According to LC-ωPBE-D3(BJ)/SMD//B3LYP-D4 with no outer waters, the aqueous conversion of [Fe(C4H5NO4)(H2O)3]⁺ (distorted octahedral, sextet, ligand bound by 1 amine N and 2 carboxyl O) to [Fe(C4H5NO4)(H2O)3]⁺ (octahedral, sextet, ligand bound by 1 amine N and 2 carboxyl O) (ligand, in any protonation state: iminodiacetate) (remark: not checked against measurements) has a standard Gibbs energy change at 25 °C of 0.6 kJ/mol.
At the rev-vdW-DF2 level, CO adsorbed on CO-covered Ir(211) (initial coverage 9.1 per nm²) (in-plane cell area 1.09 nm²) (remark: this method missed its lab check on clean surfaces) shows an adsorption energy (negative if bound) of -1.63 eV and a change in adsorption energy from the clean surface (positive if weaker) of 0.83 eV.
At the PBEsol level, diffusion of the pair of substitutional Si and a vacancy on Cu sites along the Σ5 (310)[001] symmetric tilt grain boundary in θ-CuAl2 (remark: not checked against measurements; the defect's lowest form includes an antisite, and might come apart) shows a segregation energy from the same defect in bulk CuAl2 (negative if bound) of -0.37 eV.
According to RPBE on rescaled r2SCAN geometries, one P atom captured by the C monovacancy in tungsten monocarbide (space group P6̄m2) (remark: not checked against measurements; the small cell strains the interstitial, raising its energy) has a log10 of the vacancies per host atom needed to trap half of the P (100 °C) of -93.7, a log10 of the vacancies per host atom needed to trap half of the P (400 °C) of -51.7 and a log10 of the vacancies per host atom needed to trap half of the P (800 °C) of -32.2.
At the PBEsol ΔSCF on r2SCAN+rVV10 geometries level, a C atom (bonded to 2 H and 2 C; one of 2 alike) of intact adsorbed BuNH2 on clean Cu(111) surface (at a coverage of 1.14/nm²) (remark: not checked against measurements; the hole is probably overscreened in this small cell) shows a core-level C 1s binding-energy shift (relative to C bonded to 2 H and 2 C in gaseous BuNH2, a mean over 2 such atoms, after adding the adsorbate-free surface's work function) of -0.58 eV.
According to RPBE//r2SCAN+rVV10, the ligand transfer Cl* + Zn(CH3)2 → CH3* + ZnCl(CH3), which hands CH3 to a top Ni atom (originally bonded to 5 Cl) on NiCl₂(101̄4) (surface area of 1.44 nm² per cell) (remark: r2SCAN+rVV10 missed its lab check on barriers; a lower path may exist; its electronic state is in doubt; no saddle was found; the product has a lower form) has an activation barrier (from the adsorbed state) of 0.02 eV and an overall barrier (largest rise from any state to a later one, desorption included) of 0.29 eV.
At the r2SCAN molecular dynamics level, one impact of a neutral 25 eV H atom on clean TiN(100) surface (θ = 0°, impact parameters 1.08 Å to the topmost N and 1.12 Å to Ti 0.2 Å below the top, T = 0 K, depth z positive into the slab from the highest host atom, z < 0 above it) (remark: the total energy wasn't well conserved; one trajectory, not a mean; leaves out the loss to the electrons, which may be larger) shows a gain in potential energy (at 68.5 fs) of 7.57 eV.
According to harmonic transition-state theory on r2SCAN+rVV10//rev-vdW-DF2, the ALD surface step N₂H₄* + Cl* → NH₂NH* + HCl* on Mo(321) with 7.2 nm⁻² of preadsorbed Cl (in-plane cell area 1.11 nm²) (remark: the same calculation in rev-vdW-DF2 missed its lab check on clean surfaces' barriers; the barrier may be too high, as the path starts above the reactants' lowest state) has a log10 of the forward rate constant in s⁻¹ (200 °C, per site at unit coverages) of -3.9, a log10 of the forward rate constant in s⁻¹ (300 °C, per site at unit coverages) of -0.8, a log10 of the forward rate constant in s⁻¹ (400 °C, per site at unit coverages) of 1.4 and a log10 of the backward rate constant in s⁻¹ (300 °C, per site at unit coverages) of 11.0.
At the r2SCAN level, the N_O–Si_Zr pair in m-zirconium oxide (minimum-energy configuration at every charge state) (remark: not checked against measurements) shows a transition level above valence band (+3/+2) of 1.32 eV, a pressure coefficient of the transition level's height above the valence band (+3/+2) of 32 meV/GPa and a pressure coefficient of the transition level's depth below the conduction band (+3/+2) of -31 meV/GPa.
According to HSE06 on r2SCAN geometries, a Ga atom (bonded to 5 O; to 4 O without the defect; 2.92 Å from the defect) at an O vacancy (charge +2; the missing O was bonded to 3 Ga; nearest metals Ga at 2.4 Å, Ga at 2.7 Å, Ga at 2.9 Å, Ga at 3.3 Å and Ga at 3.5 Å) in amorphous In-Ga-Zn-O (In:Ga:Zn = 1:4:1) (remark: such values missed their lab check; a learned potential made the glass) has a quadrupole coupling C_Q of ⁷¹Ga of -33.6 MHz.
According to PBEsol on r2SCAN+rVV10 geometries, a shorted capacitor of polar (Pca21) Hf0.5Zr0.5O2 (111) between Ir(111) electrodes (6 cation planes thick, ordered alloy, fcc Ir strained to fit the film, abrupt single-domain model, polarization counted from cubic fluorite, with 1/2 O added for each outermost cation at its top interface, polarized away from the top interface) (remark: not checked against measurements; includes any change in the interface's reconstruction) has an energy change from the stoichiometric interface (relative to O2 at 0 K, uncorrected) of -1.31 eV per O added.
At the HSE06 level, a vacancy on the C site near the SiO₂-on-4H-SiC(112̄0) interface (5.3 Å inside the 4H-SiC as measured from interface 1, site with 4 bonds to Si) (remark: one site in one model; this method missed its lab check; includes rebonding) shows a mass-weighted displacement ΔQ between the charge states (0/-2) of 6.4 amu^½ Å.
At the rev-vdW-DF2 level, the reaction Pt(CH2CHCH2)2* → Pt(CH2CHCH2)* + CH2CHCH2* on Si-terminated PtSi(011) (axes b < a < c) precovered with 3.8 CH3 per nm² (in-plane cell area 1.58 nm²) (remark: this method missed its lab check on clean surfaces' barriers; the layer rearranges into a higher form than its reference, and a lower one may exist; only an estimate, as no saddle converged) shows an activation barrier from the adsorbed reactant of 0.41 eV, an energy of the transition state relative to the gas-phase reactant of -1.89 eV and an energy of the transition state less that on the clean surface, both relative to the gas of 1.43 eV.
According to r2SCAN, rhenium (space group P6₃/mmc) (under (101̄0)[1̄21̄0] shear, all other stress components relaxed) (remark: in r2SCAN the structure is unstable, or nearly so, even before it's strained) has a shortest Re-Re distance (among the unstrained crystal's neighbours, at the highest stress) of 2.67 Å and a longest Re-Re distance (among the unstrained crystal's neighbours, at the highest stress) of 2.99 Å.
According to DD-PBE0 on HSE06 geometries, the F_N–Mn_Ga pair in wurtzite gallium mononitride (space group P6₃mc) (charge +1, spin 5/2, about Cs symmetry, nucleus: Ga with 4 N at 1.92 to 1.96 Å, 3.12 Å from the atom with the most spin, mean of 2 alike) has a quadrupole coupling eQVzz/h of ⁶⁹Ga of -6.71 MHz and a net spin on the atom (in its Voronoi cell) of 0.008 electrons.
At the r2SCAN level, diffusion of the pair of substitutional Al and a vacancy on Si sites along the (211) twin boundary in C11b WSi2 (remark: not checked against measurements) shows a segregation energy from the same defect in bulk WSi2 (negative if bound) of -1.04 eV.
According to DD-RSH-CAM, a Fᵢ center in Zn₄SeS₃ (space group P4̄3m) (chemically ordered alloy) has a distance from the F atom to its nearest neighbour, Zn (charge +1) of 1.92 Å and a distance from the F atom to its nearest neighbour, Zn (charge -1) of 2.14 Å.
According to collision-limit rate theory on CCSD(T)//ωB97X-D3(BJ), the ligand redistribution CuI(g) + Al(C₂H₅)₃(g) → Cu(C₂H₅)(g) + Al(C₂H₅)₂I(g) (remark: not checked against measurements; no saddle was found, and the real rate may be far lower; the pair may be trapped as a complex) has a log10 of an upper bound on the rate constant in cm³ molecule⁻¹ s⁻¹ (100 °C, high-pressure limit) of -10.6, a log10 of an upper bound on the rate constant in cm³ molecule⁻¹ s⁻¹ (200 °C, high-pressure limit) of -10.2, a log10 of an upper bound on the rate constant in cm³ molecule⁻¹ s⁻¹ (300 °C, high-pressure limit) of -10.0 and a log10 of an upper bound on the rate constant in cm³ molecule⁻¹ s⁻¹ (400 °C, high-pressure limit) of -9.8.
At the harmonic transition-state theory on r2SCAN+rVV10//rev-vdW-DF2 level, the reaction AlClI3* → AlClI2* + I* on Al-terminated NiAl(100) (remark: the same calculation in rev-vdW-DF2 missed its lab check on barriers; an adsorbate has partly split) shows a log10 of the forward rate constant in s⁻¹ (200 °C) of 11.6, a log10 of the forward rate constant in s⁻¹ (300 °C) of 11.7 and a log10 of the forward rate constant in s⁻¹ (400 °C) of 11.8.
At the r2SCAN level, an O atom (bonded to 2 Ga and 1 Zn; 2.75 Å from the defect) at interstitial H (charge -1; as a hydroxyl; nearest metals Ga at 2.5 Å, Zn at 2.6 Å, Zn at 2.7 Å, Ga at 2.7 Å and Ga at 3.6 Å) in amorphous Ga-Zn-O with Ga:Zn = 1:1 (remark: such values missed their lab check; a learned potential made the glass; metals trap two of the electrons; includes a lasting rearrangement of the glass) shows a quadrupole coupling C_Q of ¹⁷O of 4.92 MHz and a field-gradient asymmetry η of 0.23.
According to HSE06 on r2SCAN geometries, an O atom (bonded to 4 In; 3.00 Å from the defect) at interstitial H (charge +1; as a hydroxyl; nearest metals In at 2.4 Å, In at 2.7 Å, In at 2.8 Å, In at 2.9 Å and In at 3.7 Å) in a-In₂O₃ (remark: such values missed their lab check; a learned potential made the glass) has a quadrupole coupling C_Q of ¹⁷O of 2.65 MHz.
According to r2SCAN, O_i near the a-Al₂O₃/a-InGaZn₄O₇ interface (on the a-InGaZn₄O₇ side, 6.4 Å from interface 2, bonds to In: 3 at charge 0, 3 at charge -2) (remark: one site in one model; a metastable level in HSE06; the glass itself may hold the carrier; the defect moves or rebonds away from this site; its depth differs with its charge; the same calculation in HSE06 missed its lab check) has a transition level above valence band of amorphous InGaZn4O7 (0/-1) of 1.03 eV.
According to PBEsol ΔSCF on r2SCAN+rVV10 geometries, a C atom (in C4H10GaO3; bonded to 2 H, O and C) of the adsorbed product of the step O-GaEt2* + O3 → O-GaEt(CH2CH2-OOOH)* (earlier: GaEt3 binds at O-H and loses Et as C2H6) on (101) surface of α-cristobalite SiO₂ with a single-silanol density of 4.9 nm⁻² (at a coverage of 0.61/nm²) (remark: not checked against measurements; the product may have lower forms) has a core-level C 1s binding-energy shift (relative to C bonded to 3 H and C in gaseous GaEt3) of 1.26 eV.
According to HSE06+D3(BJ)//r2SCAN+rVV10, a lone tin adatom on monolayer WS₂ (without surface reaction) (remark: the same calculation in r2SCAN+rVV10 missed its lab check) has a binding energy against the free atom (positive if bound) of 1.21 eV.
According to HSE06, a Be_Al center in alpha-aluminium oxide (space group R3̄c) (charge 0, spin 1/2, about C1 symmetry, nucleus: Al with 6 O at 1.85 to 1.97 Å, 3.35 Å from the atom with the most spin) (remark: the isotropic part lacks core polarization) has an isotropic ²⁷Al hyperfine coupling a of -4.68 MHz and an axial ²⁷Al hyperfine coupling b (A∥ = a + 2b) of 0.45 MHz.
According to r2SCAN, antimony diffusion by exchange with a vacancy in titanium(IV) carbide (space group Fm3̄m) (substitutional on the C site, paired with V_C) (remark: not checked against measurements) has a solute-vacancy binding energy (positive if they attract) of 0.18 eV.
At the HISS level, the Sn_Ga–Va_O pair in β-gallia (Ga site with 4 O neighbours at a mean 1.84 Å and O site with 3 Ga neighbours at a mean 1.91 Å, magnetic moment 1 μ_B at q = +2 and 0 μ_B at q = +1, metastable configuration at q = +2) (remark: one charge is never the lowest (negative U); the pair isn't bound at some charges; the host also self-traps holes; such values missed their lab check) shows a vertical emission energy if radiative (hole capture at charge +1) of 0.69 eV and a vertical photoionization energy (hole release from charge +2) of 2.96 eV.
According to ωB97X-D3(BJ), the activated complex in the gas-phase protolytic reaction between Pt(OH)F₅ and H₂O that yields Pt(OH)₂F₄ and HF (step 2 of the 2-step triplet mechanism) has a H-F distance (bond that the reaction forms) of 0.95 Å and a H-F Mayer bond order (bond that the reaction forms) of 0.87.
According to LC-ωPBE-D3(BJ)/SMD//B3LYP-D4, the Si–Cl bond-breaking reaction in water between HF and the Si(SiH₃)₃–Cl cluster model of halogen-etched Si (1 additional explicit water molecule(s), etchant 1 mol/L, associative pathway) (remark: this method missed its lab check; in ωB97M-V/SMD it lies below a neighboring minimum, so is no barrier from that side) has a Gibbs energy of the first transition state relative to the separated reactants (Si-F forms and H transfer, 25 °C) of 48.0 kJ/mol.
At the HSE06 level, the Ag_Zn–Hᵢ pair in wurtzite zinc monoxide (space group P6₃mc) (minimum-energy configuration at every charge state) (remark: not checked against measurements) shows a relaxation volume (charge +1, Fermi level at the valence band top) of 13.3 Å³, a relaxation volume (charge +1, Fermi level at the conduction band bottom) of 15.8 Å³, a slope of the formation energy with tensile biaxial strain in the (001) plane (charge +1, Fermi level at the valence band top) of -228 meV/%, a slope of the formation energy with tensile strain under uniaxial stress along [100] (charge +1, Fermi level at the valence band top, minimum over orientations) of -81 meV/% and a slope of the formation energy with tensile strain under uniaxial stress along [100] (charge +1, Fermi level at the valence band top, maximum over orientations) of -56 meV/%.
According to ωB97M-V/C-PCM//B3LYP-D4, the aqueous cleavage of the B-O bond of B(OH)2-OSi(OH)3 (a cluster model of borosilicate glass) by HF (1 further explicit water, etchant at 1 mol/L, associative path) (remark: this method missed its lab check) has a Gibbs energy of the reactant complex relative to the separated reactants (25 °C) of 19.6 kJ/mol, a Gibbs energy of the first transition state relative to the separated reactants (B-F forms and H transfer, 25 °C) of 59.7 kJ/mol, a Gibbs energy of the first intermediate relative to the separated reactants (adduct, 25 °C) of 65.7 kJ/mol, a Gibbs energy of the second transition state relative to the separated reactants (H transfer, 25 °C) of 76.9 kJ/mol, a Gibbs energy of the second intermediate relative to the separated reactants (adduct, 25 °C) of 17.5 kJ/mol and a Gibbs energy of the third transition state relative to the separated reactants (2 H transfers, 25 °C) of 57.9 kJ/mol.
At the PBE0-D3(BJ)//ωB97M-V level, the gas-phase reaction Mo(thd)3 + NH3 → Mo(NH2)(thd)2 + Hthd (thd: 2,2,6,6-tetramethyl-3,5-heptanedionato) (remark: not checked against measurements; a lower saddle may have been missed; the barrier from the reactants' complex may be much higher) shows an activation enthalpy at 298 K (one step, from separated reactants) of 173.5 kJ/mol.